DFT results

| Crystal | Symmetry | System | Functional | Remark | Result |
|---|---|---|---|---|---|
| β-selenium dioxide | Pmc21, No. 26 | - | HSE06+D3(BJ) | - | computed smallest direct gap 5.643 eV |
| defect chalcopyrite CdAl2Te4 | I-4 | - | PBEsol+D3(BJ) | - | computed smallest direct gap 1.664 eV |
| MoPt2Au2 | P-3m1 | - | MACE-MPA-0 (machine-learned potential) | without LO-TO splitting | highest zone-center phonon 162 cm⁻¹ |
| alpha-germanium telluride | R3m, No. 160 | under uniaxial strain of -0.5% in the [1-100] direction | DFT-LDA | - | energy relative to the unstrained cell 0.166 meV/atom; uniaxial stress, positive in tension -0.410 GPa |
| cesium rubidium potassium chloride Cs2RbKCl4 | P2/m, No. 10 | - | r2SCAN meta-GGA | - | volume 38.1 Å³ per atom |
| Ca2 S1 Se1 | R-3m, No. 166 | under uniaxial strain of -0.75% in the [0001] direction | HSE06 hybrid DFT | - | computed band gap 3.13 eV |
| intermetallic MoAgGa2 | P4/mmm, No. 123 | - | DFT (PBEsol) | - | bulk modulus 156 GPa |
| intermetallic TiRh7 | Fm-3m, No. 225 | - | HSE06 hybrid DFT | - | Poisson's ratio (Hill average) 0.246; longitudinal speed of sound in a polycrystal 6.567 km/s; transverse speed of sound in a polycrystal 3.811 km/s; elastic Debye temperature 527.4 K |